Crystal & Symmetry & Theory & Result \\
\hline
HgNa$_{2}$I$_{4}$ & Fd$\bar{3}$m & r2SCAN shifted to the HSE06 gap+SOC & direct contribution to the absorption coefficient at 589 nm 1.9 per μm; ideal solar cell efficiency for a 0.5 μm thick absorber with direct absorption only 21.5 % \\
Zn$_{9}$Au$_{11}$Cu$_{4}$ & Cmmm & r2SCAN & ΔE$_{f}$ -0.2 eV/atom \\